1. tetragonal NiCuW₂ [P4/mmm]: WC DOS within ~0.2 eV of EF 1.006 states/eV per atom, mean Fermi speed 3.333 10⁵ m/s
2. trigonal Zn₂BaSi₂ [P3̄m1]: r²SCAN DOS within ~0.2 eV of EF 0.582 states/eV per atom, intraband plasma frequency ωp (isotropic average) 4.500 eV, ħω_p,ab 4.720 eV, ħω_p,c 4.023 eV, direction-averaged ρλ 14.11 10⁻¹⁶ Ω m², resistivity–mean free path product in the basal plane 13.09 10⁻¹⁶ Ω m²
3. trigonal Al₃NPSb [P3m1]: r²SCAN (remark: doubtful) DOS within ~0.2 eV of EF 0.172 states/eV per atom, ħω_p,c 1.874 eV
4. FePt5 [Cmmm]: HSE DOS within ~0.2 eV of EF 0.373 states/eV per atom, near-EF spin polarization -17.36 %, largest atomic spin magnetic moment 3.800 μ_B
5. monoclinic SnAgAu₂ [Pm], on the lattice of Au2InSn: HLE17 DOS within ~0.2 eV of EF 0.343 states/eV per atom, mean Fermi speed 9.402 10⁵ m/s
6. tetragonal PbGa₄ [I4/m]: HSE (remark: doubtful) DOS within ~0.2 eV of EF 0.366 states/eV per atom
7. trigonal Ga₂Zr₄CN [P3̄m1]: optB88-vdW (remark: doubtful: the average over energy may be far from the value at the Fermi level itself, and can even change the other way) DOS within ~0.2 eV of EF 0.349 states/eV per atom
8. Hf5Te [C2/m]: r²SCAN DOS within ~0.2 eV of EF 0.732 states/eV per atom